Simulation summary

Task: estimate the r2SCAN result for Bi6O12Se (R-3).
Answer: hole effective mass mh* in the (001) plane 1.6 m₀ and effective hole mass along the crystallographic c axis 1.2 m₀

Task: estimate the r²SCAN+rVV10 result for H2IK3 (P-3m1).
Answer: hole effective mass mh* in the (001) plane 3.9 m₀ and effective hole mass along the crystallographic c axis 4.3 m₀

Task: estimate the r2SCAN result for NaTm(CO3)2 (C2/c).
Answer: hole eff. mass (11° from [101]) 1.8 m₀, hole mass along the b-axis 1.9 m₀ and hole eff. mass (6° from [10−1]) 17 m₀

Q: What does r²SCAN+U give for MgO4ScV (C2/m)?
A: The hole mass along the b-axis is 7.8 m₀ and the effective mass of holes at 5° to the c-axis is 19 m₀.

Q: What does r²SCAN+U give for LiCoCrO4 (C2/c)?
A: The hole effective mass along [100] is 3.9 m₀ and the hole mass along the b-axis is 4.1 m₀.

Task: estimate the r2SCAN result for F7IK2 (C2/c).
Answer: hole effective mass at 3° from the a* axis 6.3 m₀, hole mass along the b-axis 18 m₀ and effective mass of holes at 3° to the c-axis 42 m₀

Task: estimate the r²SCAN+rVV10 result for ZrCl4 (P2/c).
Answer: hole mass along the b-axis 1.8 m₀, hole effective mass at 32° from the a* axis 1.9 m₀ and effective mass of holes at 32° to the c-axis 40 m₀

Q: What does r²SCAN+rVV10 give for AgCsPRb (P2_1/m)?
A: The valence-band hole effective mass at an angle of 12° to a is 1.4 m₀, the hole mass along the b-axis is 2.7 m₀ and the valence-band hole effective mass at an angle of 12° to the reciprocal axis c* is 4.0 m₀.

Task: estimate the r²SCAN+rVV10 result for C14H16N6O2 (Cc).
Answer: valence-band hole effective mass at an angle of 18° to the reciprocal axis c* 7.2 m₀, valence-band hole effective mass at an angle of 18° to a 13 m₀ and hole mass along the b-axis 19 m₀

Task: estimate the r²SCAN+rVV10 result for CsOTl (C2/m).
Answer: valence-band hole effective mass at an angle of 5° to a 0.87 m₀, hole mass along the b-axis 1.2 m₀ and valence-band hole effective mass at an angle of 5° to the reciprocal axis c* 9.4 m₀

Task: estimate the r²SCAN+rVV10 result for C16H18Cu4I4N6 (P-1).
Answer: hole eff. mass (32° from [1−11]) 20 m₀ and hole effective mass at 20° from the normal to the ac plane 50 m₀

Q: What does r²SCAN+rVV10 give for C16H17NO2S (P2_1)?
A: The hole effective mass at 3° from the a* axis is 17 m₀, the effective mass of holes at 3° to the c-axis is 25 m₀ and the hole mass along the b-axis is 48 m₀.